Compound; Symmetry; Case; Method; DOS within ~0.4 eV of EF [states/eV per atom]
TiMo2Al; #216; Ga_{Al} defect, 1 in every 16 substituted; LDA; 0.917